Calculated properties

crystal & case & functional & remark & flat-lying to heaped or upright conversion energy [eV] \\
\hline
Zn_5 on Ru(0001) with every fcc hollow filled by H & unreacted on the surface & RPBE & the same calculation in r2SCAN+rVV10 missed its lab check; a larger cell may hold a lower, longer shape & -0.03 \\
AlN(10-10)-supported Fe_4 cluster (bare support) & unreacted on the surface & DFT (PBEsol) & the same calculation in r2SCAN+rVV10 missed its lab check; the flat form isn't level & 0.28 \\